DD-r2SCANH predicts that Sn2HfS3Se3 [No. 156] has a computed band gap of 1.6 eV. DFT (r2SCAN) gives MgSc2O4 [No. 63] a computed band gap of 3.4 eV. hybrid DFT (HSE06) predicts that RbGaAsH [P3m1] has a computed band gap of 1.7 eV. hybrid DFT (HSE06) predicts that hexagonal Fe3Sn ([1-100] axis strained uniaxially by +1%) has a computed band gap of 0.0 eV. vdW-DF3-opt2 predicts that TiNbWAl [P4mm] has a computed band gap of 0.0 eV. hybrid DFT (HSE06) predicts that orthorhombic tridymite (SiO2) [No. 20] (at p = 3 GPa) has a computed band gap of 7.7 eV. As measured, SiO2 (phase not stated) at ambient pressure has a band gap of 9.0 eV (300 K). DD-PBE0 gives K4Br2IClF4 [No. 38] a computed band gap of 5.0 eV. hybrid DFT (HSE06) predicts that Cd4S3Se [No. 139] ([100] axis strained uniaxially by -1%) has a computed band gap of 0.8 eV.